Simulation summary

When the (101) facet of Cu₃Se₂ in P4̄2₁m is calculated with r²SCAN, the work function Φ is 5.25 eV.
When the (107) facet of Ba₂Rh₂Cu₄P₅ in I4/mmm is calculated with r²SCAN, the work function Φ is 3.99 eV.